{"formula": "cubic Yb (111) covered by orthorhombic TiSi (001)", "xc": "r²SCAN+rVV10", "work of separation [J m-2]": 2.37, "shortest interatomic distance across the interface [Å]": 2.90}
{"formula": "film of hexagonal V2AlC (0001) on cubic ZnS (110), lattice match 3", "xc": "r²SCAN+rVV10 with HSE06 band edges", "remark": "this method failed a lab check: a barrier's change between two metals on one substrate", "n-type Schottky barrier height [eV]": 0.812, "p-type Schottky barrier height [eV]": 2.59}
{"formula": "Fm-3m TiN(100) on F-43m ScNiSb(110), fit 2", "xc": "r²SCAN+rVV10", "remark": "this method failed a lab check: work of separation", "work of separation [J m-2]": 1.41}
{"formula": "film of fcc Pt (100) on cubic MgSe (100), lattice match 2", "xc": "r²SCAN+rVV10 with HSE06 band edges", "remark": "this method failed a lab check: a barrier's change between two metals on one substrate", "n-type Schottky barrier height [eV]": 0.595, "p-type Schottky barrier height [eV]": 1.94}
{"formula": "Bi4Ge3O12", "sg": "#220", "xc": "r²SCAN", "formation enthalpy [eV per atom]": -1.6}
{"formula": "Cr(110) on Ti-ended Ti3AlC2(0001) (312 MAX structure)", "xc": "r²SCAN+rVV10", "work of separation [J m-2]": 4.22, "separation between the metal and substrate slabs [Å]": 2.44}
{"formula": "film of rhombohedral Ni3Se2 (01-12) on orthorhombic Sc2Te3 (001)", "xc": "r²SCAN+rVV10 with HSE06 band edges", "remark": "this method failed a lab check: a barrier's change between two metals on one substrate", "n-type Schottky barrier height [eV]": 0.313, "p-type Schottky barrier height [eV]": 0.0157}
{"formula": "cubic RuSi (110) covered by cubic GaP (110)", "xc": "r²SCAN+rVV10", "work of separation [J m-2]": 1.88, "shortest interatomic distance across the interface [Å]": 2.28, "interface dipole [eV]": -0.767}
{"formula": "α-Al (111) covered by hexagonal LaGa2 (0001)", "xc": "r²SCAN+rVV10", "work of separation [J m-2]": 2.13, "shortest interatomic distance across the interface [Å]": 3.09, "Φ(LaGa2) − Φ(Al) [eV]": -0.695}
{"formula": "Cmcm NaAlF4(010) on P-3m1 MgI2(0001)", "xc": "r²SCAN+rVV10", "work of separation [J m-2]": 0.199, "shortest interatomic distance across the interface [Å]": 3.23, "interface dipole [eV]": -0.184}
{"formula": "Pa-3 MgSe2(100) on Pm-3m SrTiO3(100)", "xc": "r²SCAN+rVV10 with HSE06 band edges", "valence-band edge of MgSe2 above that of SrTiO3 [eV]": 2.14, "conduction-band edge of MgSe2 above that of SrTiO3 [eV]": 1.47}
{"formula": "D88 Ti5Si3 (10-10) covered by cubic MgAg (110)", "xc": "r²SCAN+rVV10", "work of separation [J m-2]": 2.67, "shortest interatomic distance across the interface [Å]": 2.53, "Φ(MgAg) − Φ(Ti5Si3) [eV]": 0.517}
{"formula": "I41/amd Sn(101) on I41md NbP(103), fit 4", "xc": "r²SCAN+rVV10", "work of separation [J m-2]": 1.36, "shortest interatomic distance across the interface [Å]": 2.69, "Φ(Sn) − Φ(NbP) [eV]": -0.896}
{"formula": "interface of Ge with In0.1875Al0.1875Ga0.625As grown on GaAs(110)", "xc": "HSE06 + spin-orbit coupling", "valence-band edge of Ge above that of In0.1875Al0.1875Ga0.625As [eV]": 0.578, "calculated energy gap of Ge [eV]": 0.711, "calculated energy gap of In0.1875Al0.1875Ga0.625As [eV]": 1.36}
{"formula": "Im-3m W(110) on Pca21 Bi2MoO6(100)", "xc": "r²SCAN+rVV10", "remark": "this method failed a lab check: work of separation", "work of separation [J m-2]": 2.87}
{"formula": "hexagonal CdSe (10-10) covered by orthorhombic BaSiO3 (001)", "xc": "r²SCAN+rVV10", "work of separation [J m-2]": 0.401, "shortest interatomic distance across the interface [Å]": 2.20, "interface dipole [eV]": -1.29}
{"formula": "cubic CaF2 (111) covered by scheelite-type CaZnF4 (112)", "xc": "r²SCAN+rVV10", "work of separation [J m-2]": 1.20, "shortest interatomic distance across the interface [Å]": 2.01, "interface dipole [eV]": 1.20}
{"formula": "Cr (110)/LiNbO3 (11−20) (lithium niobate structure)", "xc": "r²SCAN+rVV10", "remark": "this method failed a lab check: a work of adhesion's change between two substrates", "work of separation [J m-2]": 1.99, "work of adhesion Wad (at most 2γ_metal) [J m-2]": 1.99, "contact angle [deg]": 111}
{"formula": "tetragonal MoO2 (001) covered by orthorhombic TiSi (210)", "xc": "r²SCAN+rVV10", "work of separation [J m-2]": 2.68, "shortest interatomic distance across the interface [Å]": 1.74, "Φ(TiSi) − Φ(MoO2) [eV]": 0.179}
{"formula": "orthorhombic InGaN2 (010) [wurtzite (10-10)] covered by orthorhombic Pd2B (101)", "xc": "r²SCAN+rVV10", "remark": "this method failed a lab check: work of separation", "work of separation [J m-2]": 2.41}
{"formula": "Pb deposited on AlP (110)", "xc": "r²SCAN with HSE06 band edges", "remark": "this method failed a lab check: a barrier's change between two contacts on one III–V crystal; this method failed a lab check: a barrier's change between two nitrides or other such compounds on Si or Ge", "n-type Schottky barrier height [eV]": 0.983, "p-type Schottky barrier height [eV]": 1.27}
{"formula": "Pnma GeSe(001) on F-43m ZnS(110)", "xc": "r²SCAN+rVV10", "work of separation [J m-2]": 0.397, "shortest interatomic distance across the interface [Å]": 2.67, "interface dipole [eV]": -0.696}
{"formula": "tetragonal SrHCl (001) grown on cubic SrTiO3 (100)", "xc": "r²SCAN+rVV10 with HSE06 band edges", "valence-band edge of SrHCl above that of SrTiO3 [eV]": -0.564, "conduction-band edge of SrHCl above that of SrTiO3 [eV]": 1.14}
{"formula": "bilayer with ZrSeS on top of HfNCl", "xc": "HSE06 with r²SCAN's spin-orbit shift", "calculated energy gap of HfNCl [eV]": 3.37, "calculated energy gap of ZrSeS [eV]": 1.38}